We ran HSE06 on H on Sb's site in zinc-blende InSb (F-43m) (remark: this charge state isn't settled) and found that its shortest H–In bond length, q = +2 is 1.76 Å, its off-center distance of the H dopant, charge state +2 is 0.92 Å, its shortest H–In bond length, q = 0 is 1.77 Å and its off-center distance of the H dopant, charge state 0 is 1.07 Å.